First-principles data

compound & space group & system & functional & remark & result \\
\hline
O-deficient, Ca-doped monoclinic Hf₀.₅Zr₀.₅O₂ (P21/c), 3.12% of cation sites holding Ca and 1.56% of O sites empty for charge neutrality & - & fully relaxed, single Zr₁₆Hf₁₅CaO₆₃ SQS & r2SCAN meta-GGA & not checked against measurements & shortest edge of the pseudocubic cell 5.147 Å; middle edge of the pseudocubic cell 5.205 Å; longest edge of the pseudocubic cell 5.324 Å \\
the reaction Ni(CH3C(O)CHC(CH2)O)(acac)* → Ni(acac)* + CH3C(O)CHC(CH2)O* on Si-terminated NiSi2(111) & - & acac: acetylacetonate & harmonic transition-state theory on rev-vdW-DF2 & this method missed its lab check on barriers; the barrier may be too low, as DFT didn't follow the whole path; the barrier may be far too high, as the path may not begin at the reactant's lowest pose & log10 of the forward rate constant in s⁻¹ (200 °C) 6.0; log10 of the forward rate constant in s⁻¹ (300 °C) 7.4; log10 of the forward rate constant in s⁻¹ (400 °C) 8.3; log10 of the backward rate constant in s⁻¹ (300 °C, per site at unit coverages) 1.3 \\
the reaction CH3C(CH2)NC(CH3)NC(CH3)CH3* → CH3C(CH2)NC(CH3)NC(CH2)CH3* + H* on Ni-terminated δ-Ni2Si(100) (axes b < a < c) & - & - & harmonic transition-state theory on r2SCAN+rVV10//rev-vdW-DF2 & the same calculation in rev-vdW-DF2 missed its lab check on barriers & log10 of the forward rate constant in s⁻¹ (200 °C) 10.4; log10 of the forward rate constant in s⁻¹ (300 °C) 10.9; log10 of the forward rate constant in s⁻¹ (400 °C) 11.2; log10 of the backward rate constant in s⁻¹ (300 °C, per site at unit coverages) 7.3; log10 of the reaction probability per collision from the gas (300 °C) 0.0 \\
amorphous In-Ga-Zn oxide (In:Ga:Zn = 1:1:2) & - & O atom (bonded to 3 In and 1 Zn at 2.01 to 2.27 Å), defect-free, quenched sample 3 & r2SCAN with semicore states & such values missed their lab check; a learned potential made the glass & quadrupole coupling C_Q of ¹⁷O -1.69 MHz \\
SiH₃I_ad → SiH₃_ad + I_ad on RhSi(011) (MnP-type, Si-terminated, axes b < a < c) & - & - & optB88-vdW//rev-vdW-DF2 & the same calculation in rev-vdW-DF2 missed its lab check; a pose with a barely broken bond is lower; no saddle was found on the path & energy of the proposed path's top above the adsorbed reactant 0.14 eV \\
amorphous WO₃ with an OH density of 4.1 nm⁻², as a model of native W oxide & - & HfCl4 adsorbed on a full inhibitor layer of bis(dimethylamino)dimethylsilane (bound by SiMe2(NMe2)2 + 2 H* → SiC4H13N* + C2H7N; 2.0 per nm²), surface cell area 1.46 nm², p = 10 Pa & transition-state theory on HSE06-D3(BJ)//r2SCAN+rVV10 & not checked against measurements; one patch of a glass that a learned potential made; other bonds change too; with estimated vibrations & log10 of the equilibrium fractional coverage by the intact molecule, ignoring reactions (250 °C) -0.4 \\
CH₃CHC on Si-terminated C54-TiSi₂(111) & - & - & rev-vdW-DF2 & - & shortest bond from adsorbate C to surface Si 1.85 Å; shortest bond from adsorbate C to surface Ti 2.26 Å; longest C-C bond length within the adsorbate 1.50 Å; C-H bond length within the adsorbate 1.10 Å \\
hydroxylated bixbyite In₂O₃(111) (3.4 bridging OH per nm²) with adsorbed HF & - & non-dissociative adsorption, θ = 0.56 nm⁻² & r2SCAN+rVV10 & not checked against measurements; at best metastable, as a reacted form is lower in r2SCAN+rVV10 & adsorption energy (negative if bound) -1.03 eV \\
C & Fd-3m & B on C's site next to Si on C's site, in its lowest form at each charge & r2SCAN meta-GGA & - & lowest principal value of the elastic dipole (positive if it expands the crystal) (charge 0) 22.5 eV; middle principal value of the elastic dipole (positive if it expands the crystal) (charge 0) 33.0 eV; highest principal value of the elastic dipole (positive if it expands the crystal) (charge 0) 33.0 eV \\
gaseous SiF3(OPh) & - & name: trifluoro(phenoxy)silane & ωB97X-D3(BJ) & - & Si-F distance (center to ligand) 1.576 Å; Si-O distance 1.607 Å; smallest F-Si-F angle 107 degrees; largest F-Si-F angle 109 degrees; smallest F-Si-O angle 108 degrees; largest F-Si-O angle 112 degrees \\
P-for-Si substitution at the (103)[010] symmetric tilt grain boundary in WSi₂ with the C11b structure & - & areal solute density 1/1.00 nm⁻² & RPBE & not checked against measurements & Rice-Wang change in the work of separation per solute atom (negative if embrittling) (solute at its most stable site on either fracture surface) -0.86 eV \\
SiO₂ on the (001) surface of Si₀.₇₅Ge₀.₂₅ constrained in plane to the silicon lattice & - & model's 4 Si atoms bonded to two O, one Ge and one Si in the Si0.75Ge0.25 in a stack & PBEsol on HSE06 geometries & atoms' shifts narrowly missed their lab check; one small model of the interface; the alloy is an ordered stand-in; the frozen core made Si's shifts 12% too large in test molecules & mean initial-state Si 2p binding-energy shift (relative to the mean line inside the Si0.75Ge0.25) 0.88 eV; lowest initial-state Si 2p binding-energy shift (relative to the mean line inside the Si0.75Ge0.25) 0.64 eV; highest initial-state Si 2p binding-energy shift (relative to the mean line inside the Si0.75Ge0.25) 1.03 eV \\